[LAK] Ba2Cd3Bi4 (Cmce), r2SCAN structure, axes a < c < b (remark: without dispersion, so weakly bound layers or chains may lie too far apart): a-axis ρ₀λ figure of merit in the constant-mean-free-path approximation = 19.5 ×10⁻¹⁶ Ω m², product of bulk resistivity and electron mean free path for current along b, with constant mean free path = 122 ×10⁻¹⁶ Ω m², product of bulk resistivity and electron mean free path for current along c, with constant mean free path = 60.4 ×10⁻¹⁶ Ω m², ρ·λ (constant-MFP model, with ρ taken as 3/Tr σ) = 39.5 ×10⁻¹⁶ Ω m²
[PBEsol] trigonal LiTi3S6 (P-3m1, #164), r2SCAN-relaxed structure (remark: without dispersion, so weakly bound layers or chains may lie too far apart): a-axis ρ₀λ figure of merit in the constant-mean-free-path approximation = 20.4 ×10⁻¹⁶ Ω m², product of bulk resistivity and electron mean free path for current along c, with constant mean free path = 644 ×10⁻¹⁶ Ω m², ρ·λ (constant-MFP model, with ρ taken as 3/Tr σ) = 30.2 ×10⁻¹⁶ Ω m²
[HSE06] monoclinic SrIn4 (C2/m, #12), relaxed using the r2SCAN functional, b the shortest axis and a the longest: ρ·λ (constant-MFP model, with ρ taken as 3/Tr σ) = 24.6 ×10⁻¹⁶ Ω m²
[LAK] rhombohedral LiSnS2 (R-3m, #166), r2SCAN-relaxed structure (remark: the lattice has imaginary phonons at 295 K in one or more functionals): a-axis ρ₀λ figure of merit in the constant-mean-free-path approximation = 19.6 ×10⁻¹⁶ Ω m², product of bulk resistivity and electron mean free path for current along c, with constant mean free path = 24.5 ×10⁻¹⁶ Ω m², ρ·λ (constant-MFP model, with ρ taken as 3/Tr σ) = 21.0 ×10⁻¹⁶ Ω m²
[r2SCAN] orthorhombic Ca3Pd (Pnma, #62), r2SCAN-relaxed structure, c < a < b: a-axis ρ₀λ figure of merit in the constant-mean-free-path approximation = 26.8 ×10⁻¹⁶ Ω m², product of bulk resistivity and electron mean free path for current along b, with constant mean free path = 34.6 ×10⁻¹⁶ Ω m², product of bulk resistivity and electron mean free path for current along c, with constant mean free path = 23.9 ×10⁻¹⁶ Ω m², ρ·λ (constant-MFP model, with ρ taken as 3/Tr σ) = 27.7 ×10⁻¹⁶ Ω m²
[HSE06] orthorhombic TaPt2 (Cmcm, #63), r²SCAN geometry, cell setting with c < b < a: a-axis ρ₀λ figure of merit in the constant-mean-free-path approximation = 21.5 ×10⁻¹⁶ Ω m², product of bulk resistivity and electron mean free path for current along b, with constant mean free path = 16.4 ×10⁻¹⁶ Ω m², product of bulk resistivity and electron mean free path for current along c, with constant mean free path = 13.8 ×10⁻¹⁶ Ω m², ρ·λ (constant-MFP model, with ρ taken as 3/Tr σ) = 16.7 ×10⁻¹⁶ Ω m²
[HSE06] monoclinic Y5S7 (C2/m, #12), relaxed using the r2SCAN functional, b the shortest axis and a the longest: ρ·λ (constant-MFP model, with ρ taken as 3/Tr σ) = 64.2 ×10⁻¹⁶ Ω m²
[LAK] tetragonal Ti2ReB2 (P4/mbm, #127), r2SCAN-relaxed structure: a-axis ρ₀λ figure of merit in the constant-mean-free-path approximation = 29.2 ×10⁻¹⁶ Ω m², product of bulk resistivity and electron mean free path for current along c, with constant mean free path = 10.9 ×10⁻¹⁶ Ω m², ρ·λ (constant-MFP model, with ρ taken as 3/Tr σ) = 18.8 ×10⁻¹⁶ Ω m²
[PBEsol] orthorhombic SrSn4 (Cmcm, #63), r²SCAN meta-GGA geometry, axes labelled b, c, a from longest to shortest: a-axis ρ₀λ figure of merit in the constant-mean-free-path approximation = 11.0 ×10⁻¹⁶ Ω m², product of bulk resistivity and electron mean free path for current along b, with constant mean free path = 16.4 ×10⁻¹⁶ Ω m², product of bulk resistivity and electron mean free path for current along c, with constant mean free path = 16.5 ×10⁻¹⁶ Ω m², ρ·λ (constant-MFP model, with ρ taken as 3/Tr σ) = 14.1 ×10⁻¹⁶ Ω m²
[r²SCAN with spin–orbit coupling] Chevrel phase LiMo6Se8 (R-3, #148), r2SCAN-relaxed structure: a-axis ρ₀λ figure of merit in the constant-mean-free-path approximation = 43.9 ×10⁻¹⁶ Ω m², product of bulk resistivity and electron mean free path for current along c, with constant mean free path = 47.3 ×10⁻¹⁶ Ω m², ρ·λ (constant-MFP model, with ρ taken as 3/Tr σ) = 45.0 ×10⁻¹⁶ Ω m²
[r²SCAN with spin–orbit coupling] cubic Li2PtSb (F-43m, #216), r2SCAN-relaxed structure: product of bulk resistivity and electron mean free path, ρ₀λ, for constant mean free path = 12.3 ×10⁻¹⁶ Ω m²
[LAK] orthorhombic KC8 (potassium graphite) (Fddd, #70), r²SCAN geometry, a < b < c setting: a-axis ρ₀λ figure of merit in the constant-mean-free-path approximation = 14.6 ×10⁻¹⁶ Ω m², product of bulk resistivity and electron mean free path for current along b, with constant mean free path = 14.6 ×10⁻¹⁶ Ω m², product of bulk resistivity and electron mean free path for current along c, with constant mean free path = 148 ×10⁻¹⁶ Ω m², ρ·λ (constant-MFP model, with ρ taken as 3/Tr σ) = 20.8 ×10⁻¹⁶ Ω m²